Calculated properties

| crystal | symmetry | functional | formation energy [eV atom⁻¹] |
|---|---|---|---|
| rhombohedral Mg₂Zn₂Te₃Se | R3m | MACE-MPA-0 (machine-learned potential) | -0.72 |